We ran r²SCAN on the (40-1) face of Zn3Ba2F10 (C2/m, #12) and found that its surface energy is 0.6 J/m2. We ran r²SCAN on the (001) face of HgAg2GeTe2S2 (P1, #1) and found that its surface energy is 0.2 J/m2. When the (101) face of vysotskite (PdS) is calculated with r²SCAN, the surface energy is 0.9 J/m2. We ran r²SCAN on the (11-20) face of Mo6ScNa9O24 (R-3, #148) and found that its surface energy is 0.4 J/m2.